Relaxed structures from a DFT study of interstitial H at the Si core of the 30° Shockley partial in SiC (F-43m)

They can include metastable forms and reference structures, such as a clean host or a free molecule. Learned potentials proposed many of the starting structures, and made any amorphous part.

The defect in the dipole's cell (C288HSi288, charge +3), relaxed in r2SCAN:
577
Lattice="16.4965 -15.1155 0.7512 15.6266 15.1155 -0.6638 0 0 12.3218" pbc="T T T"
C 9.607 7.228 -0.269
Si 20.332 5.359 -0.157
C 20.321 7.229 -0.169
Si 11.402 7.851 -0.192
Si 22.09 7.863 -0.227
C 11.418 9.757 -0.179
Si 13.271 2.826 -0.085
Si 18.606 2.837 -0.063
C 13.223 4.712 -0.139
C 18.572 4.716 -0.115
Si 15 5.339 -0.117
C 14.985 7.226 -0.133
Si 16.764 7.853 -0.128
C 16.769 9.739 -0.108
Si 13.218 10.37 -0.118
Si 18.548 10.365 -0.126
C 18.567 12.248 -0.077
C 13.258 12.269 -0.057
Si 11.668 0.301 0.046
Si 16.934 0.314 0.046
C 16.853 2.198 -0.042
Si 15.066 12.898 -0.032
Si 15.265 -2.204 0.144
C 9.976 -0.362 0.117
C 15.179 -0.319 0.06
C 13.503 -2.834 0.169
Si 9.989 -2.25 0.23
Si 20.62 -2.202 0.2
C 22.518 -5.338 0.327
C 24.317 -2.771 0.349
Si 8.254 -4.812 0.365
Si 24.31 -4.707 0.397
C 8.274 -2.994 0.359
C 6.464 -5.393 0.451
Si 4.707 -2.233 0.544
Si 26.143 -2.204 0.623
C 4.733 -0.338 0.653
Si 3.048 0.32 0.736
C 31.664 -0.319 0.825
C 26.282 -0.288 0.872
Si 29.92 0.328 0.874
C 3.236 2.21 0.908
Si 5.06 2.818 0.973
Si 26.533 2.918 1.124
C 5.098 4.712 1.059
C 24.75 2.346 1.242
C 26.545 4.772 1.162
Si 6.904 5.312 1.193
Si 8.707 7.861 1.246
C 7.368 -0.502 1.259
Si 24.701 0.53 1.286
C 8.786 2.144 1.319
C 10.525 4.701 1.332
Si 22.989 5.398 1.296
C 22.986 7.255 1.298
Si 10.565 2.807 1.388
Si 21.251 2.863 1.423
C 15.903 4.713 1.433
C 21.236 4.734 1.376
Si 12.312 5.333 1.383
Si 17.672 5.345 1.424
C 12.302 7.228 1.362
C 17.657 7.226 1.409
Si 14.091 7.852 1.402
Si 19.429 7.857 1.382
C 14.102 9.746 1.422
C 19.429 9.733 1.397
Si 15.892 10.37 1.44
C 23.087 -0.303 1.518
C 14.182 2.196 1.481
C 19.514 2.206 1.485
Si 15.947 2.828 1.485
C 15.929 12.262 1.496
Si 17.721 12.896 1.488
C 12.529 -0.324 1.625
C 17.847 -0.319 1.606
Si 9.001 0.268 1.573
Si 14.281 0.312 1.593
Si 19.587 0.324 1.584
C 14.394 -12.898 1.678
Si 16.191 -12.266 1.662
C 16.23 -10.379 1.726
Si 18.022 -9.754 1.74
Si 16.22 -4.718 1.743
C 16.175 -2.833 1.696
Si 12.611 -2.207 1.71
Si 17.939 -2.206 1.698
Si 12.698 -9.724 1.773
C 12.691 -7.852 1.794
C 18.032 -7.863 1.766
Si 14.469 -7.225 1.764
Si 19.82 -7.243 1.804
C 14.447 -5.345 1.754
C 19.812 -5.347 1.788
Si 10.889 -4.729 1.816
Si 21.595 -4.723 1.839
C 10.857 -2.851 1.782
C 21.559 -2.823 1.78
Si 7.359 -2.302 1.839
Si 23.332 -2.178 1.806
C 23.415 -7.888 1.924
Si 9.137 -7.239 1.895
C 9.126 -5.378 1.908
C 25.218 -5.332 1.97
Si 5.576 -4.761 2.007
C 5.589 -2.893 2.034
Si 27.023 -4.733 2.103
Si 5.797 0.274 2.111
C 27.057 -2.819 2.167
Si 28.882 -2.217 2.243
C 2.184 -0.325 2.266
Si 0.444 0.319 2.31
C 29.002 -0.315 2.387
Si 27.291 0.358 2.486
C 5.988 2.152 2.503
C 27.369 2.24 2.633
Si 25.667 5.398 2.729
H 24.735 0.485 2.784
Si 7.817 2.741 2.782
Si 23.88 2.946 2.833
C 7.813 4.662 2.769
C 23.887 4.786 2.819
Si 9.606 5.314 2.844
C 9.607 7.227 2.811
C 13.219 4.709 2.942
Si 20.335 5.361 2.923
C 14.985 7.227 2.947
C 20.324 7.234 2.912
Si 11.402 7.849 2.888
Si 22.093 7.874 2.854
C 11.418 9.754 2.902
C 11.484 2.184 2.971
C 16.858 2.199 3.039
C 22.167 2.23 2.962
Si 13.264 2.82 2.998
Si 18.611 2.838 3.017
C 18.575 4.718 2.966
Si 14.999 5.338 2.964
Si 16.766 7.855 2.953
C 16.775 9.744 2.972
Si 13.217 10.369 2.963
Si 18.557 10.37 2.954
C 13.257 12.267 3.026
C 18.597 12.261 3.001
Si 15.062 12.897 3.05
C 15.198 -0.319 3.141
Si 11.586 0.303 3.138
Si 16.945 0.315 3.13
Si 22.225 0.357 3.072
C 17.057 -12.902 3.19
Si 13.539 -12.25 3.24
Si 18.86 -12.274 3.207
C 13.515 -2.838 3.25
Si 15.273 -2.204 3.225
C 9.792 -0.343 3.218
C 20.511 -0.311 3.154
C 13.567 -10.37 3.296
C 18.905 -10.383 3.281
Si 20.704 -9.766 3.339
Si 15.354 -9.741 3.276
C 15.356 -7.857 3.3
Si 11.807 -7.226 3.347
Si 17.139 -7.232 3.303
C 11.788 -5.354 3.341
C 17.123 -5.344 3.292
Si 13.555 -4.718 3.296
Si 18.902 -4.722 3.312
C 18.86 -2.83 3.262
Si 9.945 -2.217 3.315
Si 20.629 -2.204 3.283
C 10.034 -7.863 3.407
C 20.722 -7.866 3.358
Si 22.516 -7.249 3.436
C 22.522 -5.331 3.406
C 24.328 -2.741 3.423
C 6.457 -5.374 3.533
Si 8.218 -4.73 3.451
Si 24.315 -4.693 3.474
C 8.18 -2.817 3.451
Si 4.768 -2.242 3.62
Si 26.177 -2.198 3.715
C 4.944 -0.35 3.71
Si 3.146 0.304 3.799
C 31.654 -0.321 3.909
C 26.422 -0.308 4.03
Si 29.922 0.327 3.959
C 3.259 2.198 3.982
Si 5.075 2.807 4.046
C 5.104 4.707 4.132
Si 26.556 2.926 4.215
C 26.555 4.779 4.247
Si 24.81 0.529 4.275
Si 6.907 5.311 4.269
Si 8.707 7.862 4.324
C 8.751 2.126 4.418
C 24.788 2.346 4.367
C 10.517 4.692 4.414
Si 22.992 5.399 4.376
C 12.3 7.225 4.443
C 22.987 7.255 4.376
Si 10.551 2.794 4.475
Si 21.257 2.864 4.502
C 15.904 4.713 4.513
C 21.238 4.734 4.456
Si 12.308 5.328 4.464
Si 17.672 5.345 4.504
C 17.656 7.225 4.49
Si 14.09 7.85 4.483
Si 19.428 7.856 4.462
C 14.102 9.744 4.503
C 19.427 9.731 4.481
Si 15.892 10.37 4.52
C 14.184 2.197 4.558
C 19.519 2.207 4.566
Si 15.948 2.829 4.563
C 15.931 12.262 4.573
Si 17.724 12.897 4.561
Si 16.19 -12.263 4.742
C 12.536 -0.326 4.673
C 17.857 -0.316 4.692
C 23.216 -0.274 4.69
Si 14.285 0.312 4.655
Si 19.6 0.327 4.67
C 14.395 -12.897 4.758
C 16.23 -10.376 4.806
Si 18.021 -9.749 4.821
C 18.034 -7.859 4.847
Si 14.472 -7.223 4.846
C 14.45 -5.342 4.837
Si 16.223 -4.716 4.825
C 10.858 -2.856 4.837
C 16.179 -2.83 4.78
Si 12.611 -2.209 4.777
Si 17.944 -2.204 4.781
Si 8.93 0.261 4.824
Si 12.705 -9.72 4.855
C 12.695 -7.848 4.877
Si 19.822 -7.239 4.885
C 19.817 -5.341 4.869
Si 10.891 -4.731 4.883
Si 21.603 -4.717 4.919
C 21.579 -2.81 4.861
Si 23.363 -2.177 4.903
C 23.416 -7.888 5.002
Si 9.138 -7.24 4.956
C 9.127 -5.381 4.953
C 25.218 -5.331 5.049
Si 5.572 -4.766 5.1
C 5.576 -2.901 5.147
Si 7.337 -2.295 5.101
Si 27.026 -4.742 5.186
C 27.064 -2.841 5.256
Si 28.89 -2.221 5.331
C 2.197 -0.322 5.314
Si 0.452 0.319 5.371
Si 5.721 0.29 5.364
C 29.037 -0.321 5.491
Si 27.334 0.349 5.549
C 5.955 2.177 5.602
C 7.34 -0.49 5.68
C 27.396 2.235 5.715
Si 25.667 5.409 5.807
Si 7.798 2.756 5.873
Si 23.881 2.948 5.904
C 7.807 4.67 5.851
C 23.889 4.788 5.902
Si 9.604 5.316 5.925
C 9.607 7.228 5.891
Si 22.091 7.864 5.935
C 11.5 2.186 6.049
C 22.166 2.244 6.047
C 13.222 4.712 6.022
C 18.573 4.717 6.046
Si 15 5.34 6.043
Si 20.333 5.359 6.002
C 14.985 7.227 6.028
C 20.322 7.229 5.991
Si 11.403 7.847 5.971
Si 16.764 7.854 6.033
C 11.42 9.749 5.985
Si 13.22 10.366 6.046
Si 18.547 10.365 6.035
C 16.856 2.199 6.118
Si 13.27 2.826 6.075
Si 18.609 2.838 6.096
C 16.769 9.739 6.053
C 18.567 12.249 6.084
C 13.263 12.263 6.111
Si 15.071 12.897 6.133
C 15.183 -0.317 6.222
C 20.534 -0.306 6.238
Si 11.668 0.301 6.207
Si 16.94 0.316 6.21
Si 22.244 0.381 6.164
C 17.061 -12.902 6.266
Si 18.865 -12.275 6.282
Si 13.553 -12.248 6.322
C 13.505 -2.832 6.331
C 18.869 -2.827 6.342
Si 15.268 -2.202 6.305
C 9.975 -0.362 6.278
C 13.574 -10.368 6.378
C 18.907 -10.384 6.356
Si 20.706 -9.771 6.416
Si 15.358 -9.739 6.357
C 15.36 -7.856 6.381
C 20.722 -7.869 6.438
Si 11.804 -7.219 6.428
Si 17.142 -7.23 6.384
C 11.78 -5.346 6.422
C 17.127 -5.342 6.373
Si 13.551 -4.714 6.376
Si 18.906 -4.72 6.392
Si 9.989 -2.249 6.391
Si 20.64 -2.201 6.364
C 10.027 -7.846 6.488
Si 22.516 -7.252 6.516
C 22.52 -5.335 6.487
Si 8.254 -4.811 6.526
C 8.274 -2.994 6.52
C 24.323 -2.764 6.511
C 6.464 -5.393 6.613
Si 24.312 -4.705 6.557
Si 4.707 -2.233 6.705
Si 26.156 -2.216 6.775
C 4.734 -0.338 6.815
Si 3.049 0.32 6.898
C 26.317 -0.299 7.01
C 31.681 -0.321 6.996
Si 29.942 0.325 7.039
C 3.236 2.21 7.07
Si 5.06 2.818 7.134
C 5.098 4.712 7.22
Si 26.561 2.921 7.277
C 26.551 4.772 7.321
C 7.367 -0.502 7.419
Si 24.769 0.523 7.392
C 24.782 2.316 7.429
Si 6.904 5.311 7.354
Si 8.707 7.858 7.406
C 8.785 2.144 7.48
Si 10.565 2.807 7.549
C 10.524 4.701 7.492
C 21.235 4.738 7.537
Si 12.312 5.332 7.545
Si 22.99 5.399 7.457
C 12.302 7.226 7.525
C 22.987 7.255 7.461
Si 19.428 7.857 7.542
C 14.181 2.197 7.64
C 19.516 2.208 7.645
Si 15.946 2.829 7.644
Si 21.25 2.87 7.583
C 15.902 4.713 7.593
Si 17.671 5.346 7.584
C 17.656 7.226 7.569
Si 14.091 7.85 7.565
C 14.103 9.743 7.586
C 19.429 9.733 7.558
Si 15.893 10.369 7.603
Si 9.001 0.269 7.733
Si 19.602 0.328 7.749
C 15.931 12.26 7.661
Si 17.722 12.895 7.651
C 14.405 -12.898 7.842
Si 16.198 -12.265 7.824
C 12.527 -0.324 7.785
C 17.859 -0.315 7.767
C 23.211 -0.28 7.792
Si 14.279 0.312 7.752
C 16.234 -10.378 7.887
Si 18.024 -9.752 7.902
Si 12.704 -9.721 7.933
C 18.035 -7.86 7.927
Si 14.471 -7.223 7.925
C 14.45 -5.343 7.915
C 19.817 -5.342 7.95
Si 16.223 -4.716 7.904
C 10.857 -2.851 7.942
C 16.18 -2.83 7.857
C 21.578 -2.813 7.944
Si 12.61 -2.207 7.87
Si 17.945 -2.203 7.859
C 12.694 -7.85 7.955
Si 19.823 -7.24 7.966
Si 10.89 -4.729 7.976
Si 21.601 -4.721 8.001
Si 7.359 -2.302 8
Si 23.361 -2.193 7.992
C 23.414 -7.889 8.085
Si 9.138 -7.238 8.056
C 9.126 -5.377 8.069
C 25.217 -5.335 8.131
Si 5.575 -4.76 8.168
C 5.589 -2.892 8.195
Si 27.022 -4.74 8.263
C 27.054 -2.826 8.326
Si 5.797 0.273 8.272
Si 28.879 -2.221 8.404
C 2.188 -0.326 8.432
C 28.993 -0.316 8.547
Si 0.448 0.318 8.477
Si 27.287 0.373 8.619
C 5.988 2.152 8.665
C 27.382 2.243 8.792
Si 7.817 2.74 8.943
C 7.813 4.661 8.93
Si 25.668 5.397 8.886
Si 23.866 2.937 8.988
C 23.89 4.777 8.977
Si 9.606 5.313 9.005
C 9.607 7.226 8.972
Si 22.091 7.876 9.014
C 11.483 2.184 9.132
C 22.155 2.24 9.125
C 13.219 4.709 9.103
C 18.572 4.719 9.125
Si 14.999 5.338 9.125
Si 20.332 5.364 9.083
C 14.986 7.226 9.109
C 20.322 7.236 9.072
Si 11.402 7.849 9.05
Si 16.766 7.854 9.114
C 16.776 9.742 9.133
C 11.416 9.755 9.064
Si 13.217 10.368 9.125
Si 18.558 10.37 9.116
C 16.855 2.2 9.196
Si 13.263 2.82 9.158
Si 18.605 2.84 9.175
C 13.253 12.267 9.188
C 18.599 12.26 9.163
Si 15.059 12.896 9.211
C 15.194 -0.319 9.298
C 20.521 -0.309 9.317
Si 11.585 0.303 9.299
Si 16.94 0.316 9.285
Si 22.228 0.379 9.26
C 17.06 -12.902 9.354
Si 18.861 -12.274 9.369
Si 13.551 -12.247 9.4
C 18.905 -10.383 9.443
Si 15.356 -9.74 9.437
C 13.514 -2.838 9.41
C 18.864 -2.828 9.423
Si 15.272 -2.204 9.384
Si 20.634 -2.203 9.446
C 9.792 -0.343 9.378
C 13.57 -10.368 9.457
Si 20.703 -9.767 9.501
C 15.357 -7.856 9.461
C 20.721 -7.868 9.52
Si 11.806 -7.227 9.507
Si 17.14 -7.231 9.464
C 11.787 -5.355 9.501
C 17.124 -5.343 9.453
Si 13.554 -4.718 9.456
Si 18.903 -4.721 9.473
Si 9.945 -2.217 9.475
C 10.033 -7.866 9.567
Si 22.514 -7.253 9.598
C 22.518 -5.337 9.569
Si 8.218 -4.73 9.612
Si 24.311 -4.71 9.639
C 8.18 -2.817 9.612
C 24.318 -2.769 9.594
C 6.456 -5.372 9.694
Si 4.768 -2.242 9.781
Si 26.148 -2.214 9.857
C 4.945 -0.35 9.873
Si 3.148 0.304 9.962
C 26.297 -0.295 10.086
C 31.642 -0.321 10.072
Si 29.908 0.329 10.117
C 3.26 2.198 10.144
Si 5.075 2.807 10.207
C 5.104 4.707 10.293
Si 26.551 2.922 10.365
C 26.547 4.772 10.406
Si 6.906 5.31 10.43
Si 24.75 0.525 10.495
C 24.771 2.318 10.509
Si 22.986 5.4 10.534
C 22.985 7.255 10.533
Si 8.707 7.859 10.486
C 8.752 2.126 10.579
Si 10.552 2.794 10.637
C 10.517 4.692 10.576
C 21.231 4.737 10.615
Si 12.308 5.328 10.626
C 12.3 7.225 10.604
Si 14.09 7.85 10.644
Si 19.427 7.856 10.624
C 19.427 9.731 10.643
C 14.183 2.196 10.719
C 19.506 2.207 10.722
Si 15.947 2.829 10.723
Si 21.24 2.869 10.666
C 15.903 4.712 10.674
Si 17.671 5.345 10.665
C 17.656 7.225 10.651
C 14.102 9.744 10.663
Si 15.893 10.37 10.681
C 15.93 12.262 10.733
Si 17.723 12.897 10.722
C 12.535 -0.327 10.833
C 17.84 -0.318 10.842
Si 14.283 0.311 10.814
Si 19.577 0.326 10.826
C 14.392 -12.897 10.922
Si 16.19 -12.264 10.904
C 16.175 -2.833 10.939
Si 12.61 -2.21 10.938
Si 17.938 -2.205 10.939
C 23.19 -0.283 10.861
C 16.229 -10.377 10.968
Si 18.02 -9.75 10.982
Si 12.701 -9.723 11.016
C 12.692 -7.852 11.038
C 18.032 -7.86 11.008
Si 14.469 -7.225 11.007
Si 19.821 -7.241 11.046
C 14.447 -5.344 10.998
C 19.814 -5.343 11.031
Si 10.89 -4.732 11.043
Si 16.22 -4.718 10.986
C 10.857 -2.856 10.997
C 21.572 -2.814 11.025
Si 8.93 0.261 10.985
Si 9.137 -7.241 11.116
C 9.127 -5.382 11.113
Si 21.599 -4.722 11.083
Si 23.354 -2.192 11.073
C 23.415 -7.89 11.163
C 25.216 -5.336 11.212
Si 5.572 -4.765 11.261
Si 27.02 -4.735 11.345
C 5.577 -2.901 11.308
Si 7.337 -2.295 11.262
C 27.047 -2.82 11.408
Si 28.874 -2.219 11.486
C 2.194 -0.322 11.474
Si 0.446 0.319 11.53
Si 5.722 0.29 11.526
C 28.98 -0.315 11.632
Si 27.27 0.37 11.722
C 7.341 -0.49 11.842
C 5.956 2.177 11.763
C 27.374 2.241 11.875
Si 7.798 2.756 12.034
C 7.807 4.67 12.012
Si 25.66 5.405 11.969
Si 23.853 2.948 12.069
C 23.88 4.789 12.051
Si 9.604 5.316 12.087
C 11.501 2.186 12.211
C 22.143 2.232 12.196
Si 22.183 0.356 12.325
C 17.059 -12.903 12.427
Si 18.864 -12.275 12.443
C 20.478 -0.311 12.375
Si 13.542 -12.249 12.483
C 13.567 -10.37 12.539
C 18.906 -10.385 12.517
Si 15.354 -9.742 12.518
C 15.356 -7.859 12.542
Si 17.138 -7.234 12.545
C 17.122 -5.346 12.534
Si 13.549 -4.716 12.537
C 18.856 -2.833 12.501
Si 20.705 -9.772 12.577
C 20.721 -7.871 12.599
C 10.024 -7.849 12.648
Si 11.801 -7.222 12.589
C 11.778 -5.348 12.583
Si 18.9 -4.724 12.553
Si 22.514 -7.254 12.678
